First-principles data

Within DFT (LDA), Be3HgTe4 (P-43m) (remark: doubtful: it includes the strain energy of another functional's geometry) is found to have an alloy formation enthalpy from the F-43m parent compounds HgTe and BeTe of 49.68 meV atom⁻¹. BeHg3Te4 (P-43m) was studied in WC (remark: doubtful: it includes the strain energy of another functional's geometry), where its alloy formation enthalpy from the F-43m parent compounds HgTe and BeTe equals 31.63 meV atom⁻¹.